Task: estimate the PBE+D3(BJ) result for rock-salt CaS [Fm-3m] (+2.4% uniaxial strain along [001]).
Answer: hole effective mass (harmonic mean over directions) 0.495 mₑ, energy relative to the unstrained structure 5.021 meV per atom and σ_uniaxial (tensile > 0) 2.869 GPa

Q: What does PET-MAD-S 1.6 (machine-learned potential) give for InN3ScY [No. 107]?
A: The G_VRH is 112.0 GPa, the E_VRH is 277.2 GPa, the single-crystal elastic constant C11 is 343.9 GPa, the single-crystal elastic constant C12 is 72.69 GPa, the single-crystal elastic constant C13 is 119.4 GPa and the single-crystal elastic constant C33 is 272.5 GPa.